{"compound": "RbNaI₂O₆", "space_group": "Pm", "method": "r2SCAN meta-GGA", "volume [Å³/atom]": 18}
{"compound": "CdZn₄S₄Te", "space_group": "R3m", "method": "r2SCAN+rVV10", "volume [Å³/atom]": 22}